Calculated properties

formula  symmetry  method  remark  result
RuBaF$_{6}$  No. 166  r²SCAN  doubtful: the run may have ended in a false, metastable or unconverged electronic or spin state  minimum optical phonon frequency ω$_{min}$ at the Γ point (imaginary modes negative) -352.6 cm⁻¹
SnCdK$_{2}$S$_{4}$  No. 82  DFT-LDA  -  V/N 26.7 Å^3/atom
Zn$_{2}$Ba$_{2}$AsSbF$_{2}$  No. 99  r²SCAN  without LO-TO splitting  highest phonon wavenumber at q = 0 (without LO–TO splitting) 261 cm⁻¹
TaHf$_{2}$Se$_{4}$Te$_{2}$  No. 156  DFT-LDA  doubtful: it includes the strain energy of another functional's geometry  formation enthalpy -0.96 eV atom⁻¹